{"formula": "InGaAl2P3As", "sg": "Amm2, orthorhombic", "case": "Amm2-ordered, unlike-pair fraction 100%", "xc": "DFT-LDA", "remark": "doubtful: it includes the strain energy of another functional's geometry", "ΔE_f [eV/atom]": -0.4}
{"formula": "rock-salt ScAs", "sg": "Fm-3m", "case": "-2% biaxial strain in the (001) plane", "xc": "DFT (PBE)", "density [g/cm³]": 4.981, "mean nearest-neighbour (NN) spacing [angstrom]": 2.689, "shortest As–X distance (X in the first shell) [angstrom]": 2.689, "largest As–ligand distance in the first coordination shell [angstrom]": 2.763, "out-of-plane strain normal to (001) [%]": 0.693}
{"formula": "hexagonal Ta5Si3", "sg": "P6_3/mcm, hexagonal", "xc": "DFT (PBE)", "remark": "doubtful: it includes the strain energy of another functional's geometry", "ΔE_f [eV/atom]": -0.5, "experimental value": "Ta5Si3 (I4/mcm): formation enthalpy = -76 kcal/mol (298 K)"}
{"formula": "β-MoSi2", "case": "biaxially strained by +3% in the (0001) plane, cell otherwise fixed", "xc": "DFT (PBE)", "mean nearest-neighbour (NN) spacing [angstrom]": 2.591, "shortest Si–X distance (X in the first shell) [angstrom]": 2.585, "largest Si–ligand distance in the first coordination shell [angstrom]": 2.768}